Computed values

Calculations on the reaction O-H* + HfCpCl3 → O-HfCl3* + CpH (HfCpCl3 = trichloro(cyclopentadienyl)hafnium) at a full inhibitor layer of acetic acid (bound by AcOH + OH* → C2H3O2* + H2O; 3.4 per nm²) on amorphous SiO2 with 4.1 OH/nm² (A = 1.45 nm² per cell) with r2SCAN+rVV10 (remark: one patch of a glass that a learned potential made; the slab has a lower form) yield a reacting H-C distance at the transition state of 1.54 Å, a reacting Hf-O distance at the transition state of 2.39 Å, a reacting O-H distance at the transition state of 1.19 Å, a reacting Hf-C distance at the transition state (shortest of 5) of 2.45 Å and a reacting Hf-C distance at the transition state (longest of 5) of 3.92 Å.